Simulation summary

Calculations on MgSnAsP in I2_12_12_1 with r2SCAN, without spin-orbit coupling, over all directions yield an electron band mass of 0.14 m_e.

Calculations on Ho2Cr2C3 in C2/m with r2SCAN meta-GGA yield a D_calc of 8.42 g cm⁻³, a formation energy ΔE_cp relative to the most competing phases of -20 meV atom⁻¹ and a total density of states (TDOS) at E_F of 0.39 per eV per atom.

Calculations on VMo2O6 in P4_2/mnm with r2SCAN+U, with independent particles yield an imaginary part of the film's refractive index at 193 nm of 1.26 and an optical constant n of the film at a wavelength of 193 nm of 2.13.

Calculations on LaRh3Zn2 in P6/mmm with r2SCAN meta-GGA yield a calculated VBM–CBM gap of 0.00 eV.

With PBEsol, on the structure from r2SCAN, of the electrons alone, at long wavelengths, we obtain for Sr2Mn2O5 in Pbam a n (PBEsol) of 2.947 and a birefringence Δn calculated with PBEsol of 0.102.

Calculations on Ti2CN in P4/mmm with anisotropic Eliashberg theory in r2SCAN yield an anisotropic Eliashberg T_c (r2SCAN, with any spin-orbit correction) of 3.6 K.

Calculations on ZrMo2N in P4/nmm with r2SCAN meta-GGA yield a compression modulus of 255 GPa.

With r2SCAN meta-GGA, we obtain for the (311) surface of TlAs in F-43m an E_surf of 0.51 J/m^2.

Calculations on Sc4Os7Ge6 in Im-3m with r2SCAN meta-GGA (remark: the magnetic order is undecided) yield a largest atom-resolved magnetic moment of 0.20 Bohr magnetons, a net magnetization of 0.06 T, a magnitude of the spin polarisation P at the Fermi energy of 9 % and a lowest energy among non-FM spin configurations, referenced to FM of 2 meV per magnetic atom.

Calculations on Sc4GeTe3 in Pm-3m with r2SCAN meta-GGA yield a net magnetic moment μ of 0.00 Bohr magnetons per atom.

Calculations on β-Ga2O3 in C2/m with G0W0 with spin-orbit coupling yield a calculated VBM–CBM gap of 4.85 eV. Measurements on it find a band gap of 4.85 eV (β, approximate).

Calculations on Au2Ta4O11 in Cc (gap: HSE06, wavelength: 2000, pitch: 900, height: 1000) with r2SCAN with the gap of HSE06, with independent particles yield an optical constant n of the film at a wavelength of 2000 nm of 2.36 and an imaginary part of the film's refractive index at 2000 nm of 0.00.

With r2SCAN meta-GGA, we obtain for ordered Ge0.25Si0.75(110) surface in P-4m2 an E_surf of 1.56 J/m^2.

With Boltzmann equation in r2SCAN, we obtain for BeSnP2 in I-42d a relative coherence contribution to the lattice thermal conductivity at 300 K (BTE, r2SCAN) of 0.00 %, a κ_L,max/κ_L,min (r2SCAN, 300 K) of 1.12, a lowest directional κ_L at 300 K (r2SCAN) of 33.02 W/m·K, an average frequency-normalised phonon broadening at 300 K at the r2SCAN level of 0.3 % and a r2SCAN BTE lattice thermal conductivity at 300 K, averaged over x, y and z of 35.64 W/m·K.

With Meep, on r2SCAN, we obtain for CrAu5 in Cmmm a 365 nm extinction ratio as a wire-grid polarizer of 21.5 dB and a wire-grid transmission for the passed polarisation at 365 nm of 64 %.

With r2SCAN meta-GGA, we obtain for Ti2CuAl5 in Pbam a net magnetic moment μ of 0.00 Bohr magnetons per atom.

Calculations on SnAs4O12 in Pbcn (gap: HSE06, wavelength: 589, thickness: 500) with r2SCAN with spin-orbit coupling, by independent particles and with the shift to HSE06's gap yield a variation of the optical absorption onset with polarisation (SOC included) of 0.31 eV, a linear absorption coefficient at a wavelength of 589 nm including spin-orbit effects of 0 per μm, a solar cell efficiency limit η_max at 500 nm absorber thickness including spin-orbit interaction of 0.0 %, an ion-clamped dielectric constant (independent-particle approximation, SOC included) of 3.07 and an Abbe number ν_d with spin-orbit interaction included of 42.3.

With r2SCAN+U, we obtain for FeV3(PO4)6 in R3 a Debye average elastic wave velocity (v_m) of 4.21 km/s, a maximum sound velocity over all directions of 6.85 km/s, a minimum sound velocity over all directions of 3.23 km/s, a longitudinal acoustic impedance of the polycrystalline aggregate of 19.1 MRayl and a κ_min (Cahill, 300 K) of 1.20 W/m·K.

With r2SCAN meta-GGA, we obtain for Rb2Mn3Te4 in Ibam a modulus of rigidity of 11 GPa and a Young's modulus of elasticity of 27 GPa.

Calculations on FeIr3 in Pm-3m with r2SCAN meta-GGA yield an E_f of -0.08 eV/atom.

Calculations on CuAl2-type Ta2Ni (spin-orbit: if heavy) with Ziman's formula (on r2SCAN's electron-phonon coupling, with PBEsol's spin-orbit correction) yield a phonon-limited TCR at 300 K (r2SCAN, including any SOC correction) of 0.358 % per K.

Calculations on AgNi2TeO6 in P1 (start: r²SCAN+U) with spin-polarised G0W0@r2SCAN+U yield a G0W0 quasiparticle energy of the lowest unoccupied d level measured from E_C (r2SCAN+U start) of 0.00 eV.

With r2SCAN meta-GGA, we obtain for Ga3SiCN3 in Pmn2_1 a D_calc of 5.47 g cm⁻³, a formation energy ΔE_cp relative to the most competing phases of 70 meV atom⁻¹ and an E_coh of 4.97 eV/atom.

With HSE06 hybrid DFT, we obtain for perovskite LuGaO3 a calculated minimum direct energy gap of 5.72 eV, a calculated electronic band gap E_g with SOC included of 5.69 eV, a D_calc of 9.08 g cm⁻³ and a formation energy ΔE_cp relative to the most competing phases of 48 meV atom⁻¹. In experiments on LuGaO3 (phase not stated), the density is 8.8 g/cm³.

Calculations on Ho3NTe3 in Pnma with Meep, on r2SCAN with the gap of HSE06 yield a 193 nm extinction ratio as a wire-grid polarizer of 24.5 dB and a wire-grid transmission for the passed polarisation at 193 nm of 30 %.

With r2SCAN meta-GGA, we obtain for CaCo2Si3 in I4/mmm (remark: the magnetic order is undecided) a net magnetic moment μ of 0.02 Bohr magnetons per atom.

With r2SCAN, for one domain at 0 K, we obtain for K2ZnSi2O6 in C222_1 an unsigned longitudinal piezoelectric modulus d in the c direction of 0.0 pC/N.

With GW (G0W0@r2SCAN), we obtain for Sb2S3 in P2_1/c (start: r²SCAN) a calculated VBM–CBM gap of 2.47 eV. In the lab, Sb2S3 (orthorhombic, Pnma) shows a band gap of 1.72 eV (298 K, direct).

With r2SCAN+rVV10, we obtain for In3SbS6 in P2_1/m an E_f of -0.63 eV/atom.

Calculations on ScNb2O6 in P4_2/mnm with r2SCAN+rVV10 yield a largest atom-resolved magnetic moment of 0.19 Bohr magnetons, a net magnetization of 0.00 T, a magnitude of the spin polarisation P at the Fermi energy of 0.00 % and a lowest energy among non-FM spin configurations, referenced to FM of -11 meV per magnetic atom.

Calculations on Bi2TiO5 in Cmc2_1 with r2SCAN with independent particles and HSE06's gap, at long wavelengths yield an IPA birefringence Δn(0) in the static limit of 0.023 and a n(0) (IPA) of 2.21.

With r2SCAN meta-GGA, we obtain for Hf4AlC2 in Cmcm a room-temperature resistivity of 32.9 μΩ·cm.